Simulation summary

Formula  Symmetry  Case  Functional  Remark  Result
orthorhombic Mg2Pd2Sn intermetallic  Immm  -  r2SCAN  -  quadrupole coupling size (Pd) 126 MHz; highest NQR line (Pd) 33.4 MHz; field gradient Vzz (Sn) 22.6 ×10²¹ V/m²; field gradient's asymmetry (Sn) 0.75
monoclinic RbGaBP2O9H  P21/c  -  r2SCAN  -  electrons per atom (filled shells, H 1s) 0.3; band centre from the valence band top (filled shells, H 1s) -6.81 eV; electrons per atom (filled shells, B 2p) 1.1; band centre from the valence band top (filled shells, B 2p) -6.60 eV; electrons per atom (filled shells, P 3p) 1.1; band centre from the valence band top (filled shells, P 3p) -5.22 eV
hexagonal BaCuBi intermetallic  P63/mmc  -  r²SCAN+rVV10  -  absorption of a small sphere in water (400 to 700 nm) 15 μm²/μm³; absorption of a small sphere in water (700 to 1350 nm) 1.7 μm²/μm³
tetragonal TiCoIr2 intermetallic  P4/mmm  -  r2SCAN  -  states at Fermi level with spin-orbit coupling 0.73 per eV per atom; cohesive energy with spin-orbit coupling 6.12 eV/atom
tetragonal potassium strontium cerium fluoride (K2SrCeF8)  I-4m2  -  r²SCAN shifted to the HSE06 gap  -  onset of direct absorption at 1 per μm 4.86 eV; calculated onset above band gap 0.11 eV; onset of direct absorption at 10 per μm 4.99 eV; direct absorption at 589 nm 0.00 per μm; efficiency of an ideal solar cell 0.5 μm thick by direct absorption 0.0 %
monoclinic PuCuGeTe3  P21/m  -  r²SCAN+rVV10  -  quadrupole coupling size (Ge) 21.5 MHz; highest NQR line (Ge) 3.50 MHz
YNi2Sn  P63/mmc  -  r2SCAN  -  states at Fermi level with spin-orbit coupling 0.56 per eV per atom
EuZn2Ge2  I4/mmm  -  r2SCAN  -  field gradient Vzz (Eu) 4.18 ×10²¹ V/m²; field gradient's asymmetry (Eu) 0.00; quadrupole coupling size (Eu) 91.2 MHz; highest NQR line (Eu) 27.4 MHz; field gradient Vzz (Zn) -2.43 ×10²¹ V/m²; field gradient's asymmetry (Zn) 0.00
orthorhombic MnPt2Ga2 intermetallic  Pmmn  -  r²SCAN + SOC  -  magnetic anisotropy constant 3.22 MJ/m³; magnetic anisotropy energy 1.6 meV per magnetic atom; magnetic anisotropy field 13 T; magnetic hardness parameter 3.27; bound on the energy product 75 kJ/m³; spin magnetisation 0.62 T
La4As2PTe  P2/m  -  r²SCAN+rVV10  -  interband ε2 (0.5 eV) 2.8; interband ε2 (0.75 eV) 0.51; interband ε2 (1 eV) 0.25; interband ε2 (1.25 eV) 0.62; interband ε2 (1.5 eV) 2.0; interband ε2 (2 eV) 6.2
cubic MgZrAg2 intermetallic  Fm-3m  -  r2SCAN  -  nearest neighbours (Mg–Ag) 2.91 Å; nearest neighbours (Zr–Ag) 2.91 Å
tetragonal MoNd2O6  I41/acd  -  r2SCAN  4f levels left out  energy above hull 0.0 meV/atom; density 6.21 g/cm³
HfTiAs2  P63mc  -  r2SCAN  -  mean Bader charge (Hf) 1.70 e; mean Bader charge (Ti) 1.45 e; mean Bader charge (As) -1.57 e
AuSb2Se  C2/m  -  r2SCAN  -  electrons per atom (filled shells, Au 5d) 9.6; band centre from the Fermi level (filled shells, Au 5d) -5.26 eV; electrons per atom (filled shells, Sb 5s) 1.9; band centre from the Fermi level (filled shells, Sb 5s) -9.16 eV; electrons per atom (filled shells, Sb 5p) 3.1; band centre from the Fermi level (filled shells, Sb 5p) -3.51 eV
Ca2IrC  P4/mmm  193Ir Mössbauer spectrum  r2SCAN  -  isomer shift against Ir metal (Ir) 1.81 mm/s
monoclinic calcium molybdenum fluoride (CaMoF6)  C2/m  -  r²SCAN+U  -  mean Bader basin volume (Ca) 12.0 Å³; mean Bader basin volume (Mo) 10.5 Å³; mean Bader basin volume (F) 17.2 Å³
monoclinic LaCH  C2/m  -  r2SCAN  -  mean Bader charge (La) 1.74 e; mean Bader charge (C) -1.01 e; mean Bader charge (H) -0.74 e
rhombohedral Ba2Pd2Au15 intermetallic  R-3m  -  r2SCAN  -  permittivity at 633 nm (ε1) -6.5; permittivity at 633 nm (ε2) 16
orthorhombic Zr6Zn5Al intermetallic  Immm  -  r2SCAN  -  states at the Fermi level 0.54 per eV per atom
monoclinic scandium niobium germanide (Sc2Nb3Ge4)  P21/c  -  r2SCAN  -  volume 17.6 Å³ per atom
orthorhombic yttrium tin selenide (Y3SnSe6)  Cmc21  -  r²SCAN+rVV10  -  electrons per atom (filled shells, Y 4d) 1.8; electrons per atom (filled shells, Sn 5s) 1.6; band centre from the Fermi level (filled shells, Sn 5s) -6.98 eV; electrons per atom (filled shells, Sn 5p) 1.9; electrons per atom (filled shells, Se 4p) 4.6; band centre from the Fermi level (filled shells, Se 4p) -2.84 eV
orthorhombic Co5Cu intermetallic  Amm2  -  r2SCAN  -  nearest neighbours (Co–Co) 2.44 Å; nearest neighbours (Cu–Cu) 2.48 Å
monoclinic gadolinium hafnium oxide (Gd2Hf2O7)  C2/m  -  r²SCAN shifted to the HSE06 gap  -  refractive index at 589 nm (perpendicular to the ab plane) 1.86; refractive index at 589 nm (along b) 1.88; refractive index at 589 nm (along a) 1.90
orthorhombic MoRu3 intermetallic  Imm2  -  r2SCAN  -  states at the Fermi level 0.83 per eV per atom